DFT results

chalcopyrite CuAlSe2 (I-42d) | hybrid DFT (HSE06) | calculated bandgap energy 2.4 eV [observed: band gap 2.67 eV (chalcopyrite, 298 K)]
ordered Ga₀.₆Al₀.₄P (Imm2, No. 44), (100) surface, 5.8 Å slab | DFT-LDA | ionization energy 5.7 eV
PdNb₂S₄Se₂ (C2/m, No. 12) | r2SCAN+D3(BJ) | near-Fermi-level density of states (DOS, window half-width ≈ 0.2 eV) 0.163 states/eV per atom
Ba₂In₂O₅ (C2/m, No. 12), (001) surface, 11.9 Å slab | hybrid DFT (HSE06) | surface energy 1.0 J/m2
Ir, (0001)-oriented slab, approximately 13 Å thick | hybrid DFT (HSE06) (remark: doubtful) | work function φ 5.4 eV
Cs₂RhF₄Cl₂ (I4/mmm, No. 139), Clᵢ⁰, 36-atom supercell, referenced to the pure elements | DFT (r2SCAN) | defect formation enthalpy ΔH_f 1.2 eV
Y₆RhZn (C2/m, No. 12) | DFT (r2SCAN) | a-axis length 6.979 Å | unit-cell edge length b 6.975 Å | unit-cell parameter c 9.713 Å
VCoPt14 (P4/mmm), neutral Pt vacancy (site 2 of 5), 32-atom cell | PBEsol+DMFT | largest paramagnetic-state d-shell local moment at long times 1.702 μB | instantaneous d-shell moment (maximum over sites) 1.959 μB
B11 TiAu (P4/nmm, No. 129), In_Ti, sublattice concentration 1/16 | DFT (PBEsol) | near-Fermi-level density of states (DOS, window half-width ≈ 0.4 eV) 0.647 states/eV per atom
Rh₃NiGa₂ (P3̄m1, No. 164) | DFT (r2SCAN) | formation energy -0.5 eV atom⁻¹
HfZrN₂O (I4mm, No. 107), Hᵢ⁰, 25-atom supercell, referenced to the pure elements | hybrid DFT (HSE06) (remark: doubtful: it includes the strain energy of another functional's geometry) | defect formation enthalpy ΔH_f 1.9 eV
Al4PAs3 (P3m1), (11-20) surface, 6.0 Å film | DFT-LDA (remark: doubtful: it includes the strain energy of another functional's geometry) | surface energy 0.9 J/m2